compound; space group; system; theory; remark; result
Cs2Tl3I5Br2; Pmmm; -; r2SCAN+rVV10; -; cell volume per atom 42 Å³/atom
Gd2BiAuO6; P-1; -; DFT (r2SCAN); -; formation energy from the elements -2.3 eV/atom
monoclinic K5Co2S6; C2/m, #12; -; DFT (PBE); -; cell volume per atom 30 Å³/atom
trigonal CoCu2; P-3m1, #164; -; DFT (r2SCAN); the magnetic order is undecided; "max. atomic moment 1.91 Bohr magnetons; saturation magnetisation μ_0M_s 0.62 T; absolute value of the spin polarization at E_F 33 %; energy of the lowest non-ferromagnetic order relative to the ferromagnetic state 1 meV per magnetic atom"
monoclinic KCu3O2; C2/c, #15; -; DFT (r2SCAN); -; formation energy from the elements -0.8 eV/atom
rhombohedral LaCo; R-3m, #166; double counting: fixed, kelvin: 600; PBEsol+DMFT at 600 K with a fixed double counting; -; share of the density of states projected onto magnetic ions at the poorer gap edge in dynamical mean-field theory (0 if there is no gap or a wide band sets it) 0.0 %
orthorhombic BaAlPa2N5; Immm, #71; -; DFT (r2SCAN); -; "volumetric mass density 9.04 g/cm3; E_hull (compound itself excluded from the hull) 59 meV atom⁻¹; E_coh per atom 6.36 eV/atom"
orthorhombic TaW5BeGe; Pmm2, #25; -; DFT (r2SCAN); -; "elastic shear modulus 142 GPa; Young's modulus E 361 GPa"
orthorhombic Na5(C2)(CN)(CN2); Imm2, #44; -; DFT (r2SCAN); -; "volumetric mass density 2.06 g/cm3; E_hull (compound itself excluded from the hull) 108 meV atom⁻¹; E_coh per atom 4.44 eV/atom"
trigonal LiCo(CO3)2; P-31c, #163; -; PBEsol, at 300 K with vibrations; -; V(300 K) from PBEsol including phonons 8.87 Å³/atom
orthorhombic CeCrO2N; Pnma, #62; -; DFT (r2SCAN); -; calculated smallest direct gap 0.64 eV
orthorhombic TaW5B2H; Amm2, #38; -; DFT (r2SCAN); -; formation energy from the elements -0.2 eV/atom